Computed values

cubic purple plague (AuAl2) (Fm-3m), vanadium dopant on an aluminum site by PBEsol on r2SCAN geometries (remark: not checked against measurements) => heat of solution of vanadium (references: bulk V and bulk Al) 1.69 eV
trigonal tantalum hemicarbide (Ta2C) (P-3m1), Ga_i center by r2SCAN (remark: not checked against measurements; it pushes an atom of C off its site) => E_sol(Ga) vs. bulk Ga 5.03 eV
TiSi (Pnma), Co on Ti's site, rich limits set by the pure elements or spontaneous vacancies, ignoring other compounds by RPBE on r2SCAN geometries (remark: not checked against measurements) => solution energy of Co under Ti-rich conditions, relative to bulk Co 2.23 eV, solution energy of Co under Si-rich conditions, relative to bulk Co 0.75 eV
hexagonal molybdenum phosphide (MoP) (P-6m2), Os_P center, chemical potentials bounded by the elemental phases or spontaneous vacancy formation, competing compounds not considered by RPBE on r2SCAN geometries (remark: not checked against measurements) => solution energy of Os under Mo-rich conditions, relative to bulk Os 3.42 eV, solution energy of Os under P-rich conditions, relative to bulk Os 4.67 eV
Y2Si2O7 in the amorphous state, one Ne atom, min.-energy site, 1 cell, d(center–nearest atom) = 2.5 Å in pristine glass, min. contact d(Ne···O) = 2.56 Å by r2SCAN+rVV10 (remark: not checked against measurements; a learned potential made the glass) => solution energy (relative to the free gas, negative if bound) 0.00 eV, zero-point correction to the dissolution energy 0.03 eV
hexagonal pentatitanium trisilicide (Ti5Si3) (P6_3/mcm), Os_Si center by r2SCAN (remark: not checked against measurements) => heat of solution of osmium (references: bulk Os and bulk Si) 1.81 eV
Ti3SiC2 (P63/mmc), Rh on C's site by PBEsol on r2SCAN geometries (remark: not checked against measurements) => solution energy of Rh relative to bulk Rh and diamond 4.91 eV
RuSi (Pm-3m), Cr on Si's site, rich limits set by the pure elements or spontaneous vacancies, ignoring other compounds by RPBE on r2SCAN geometries (remark: not checked against measurements) => solution energy of Cr under Ru-rich conditions, relative to bulk Cr 0.39 eV, solution energy of Cr under Si-rich conditions, relative to bulk Cr 0.86 eV
cubic platinum dialuminide (PtAl2) (Fm-3m), Zr_Pt center, chemical potentials bounded by the elemental phases or spontaneous vacancy formation, competing compounds not considered by RPBE on r2SCAN geometries (remark: not checked against measurements) => solution energy of Zr under Pt-rich conditions, relative to bulk Zr 4.21 eV, solution energy of Zr under Al-rich conditions, relative to bulk Zr 1.57 eV
cubic cobalt disilicide (CoSi2) (Fm-3m), P_i center, most stable site: P substituting for Co with the Co atom pushed out, P with 1 Co and 8 Si neighbours, Co atoms relaxed off their lattice sites, relative to gaseous P2 by PBEsol on rescaled r2SCAN geometries (remark: not checked against measurements) => heat of solution without zero-point correction -0.20 eV, ΔE_sol (with r2SCAN ZPE correction) -0.16 eV
cubic trimolybdenum silicide (Mo3Si) (Pm-3n), Nb_Mo center by PBEsol on r2SCAN geometries (remark: not checked against measurements) => heat of solution of niobium (references: bulk Nb and bulk Mo) -0.34 eV
trigonal Ni2Al3 (P-3m1), Cr_Ni center, chemical potentials bounded by the elemental phases or spontaneous vacancy formation, competing compounds not considered by PBEsol on r2SCAN geometries (remark: not checked against measurements) => solution energy of Cr under Ni-rich conditions, relative to bulk Cr 2.71 eV, solution energy of Cr under Al-rich conditions, relative to bulk Cr 1.16 eV
Na2Si2O5 in the amorphous state, one H2 molecule, min.-energy site, 1 cell, d(center–nearest atom) = 2.47 Å in pristine glass, min. contact d(H···O) = 2.36 Å by PBE0-D3(BJ) on r2SCAN+rVV10 geometries (remark: not checked against measurements; a learned potential made the glass; bonds of the glass change) => solution energy (relative to the free gas, negative if bound) -0.16 eV
RuTi (Pm-3m), Ca on Ti's site, rich limits set by the pure elements or spontaneous vacancies, ignoring other compounds by RPBE on r2SCAN geometries (remark: not checked against measurements; may not be converged with the cell's size) => solution energy of Ca under Ru-rich conditions, relative to bulk Ca 1.35 eV, solution energy of Ca under Ti-rich conditions, relative to bulk Ca 2.83 eV
Pd2Si (P-62m), Mo on Si's site, the lowest of the inequivalent sites, rich limits set by the pure elements or spontaneous vacancies, ignoring other compounds by PBEsol on r2SCAN geometries (remark: not checked against measurements) => solution energy of Mo under Pd-rich conditions, relative to bulk Mo 1.44 eV, solution energy of Mo under Si-rich conditions, relative to bulk Mo 3.73 eV
orthorhombic molybdenum mononitride (MoN) (Pnma), Cd_N center, chemical potentials bounded by the elemental phases or spontaneous vacancy formation, competing compounds not considered by r2SCAN (remark: not checked against measurements; the perfect host can distort, which makes this less sure) => solution energy of Cd under Mo-rich conditions, relative to bulk Cd 8.09 eV, solution energy of Cd under N-rich conditions, relative to bulk Cd 9.11 eV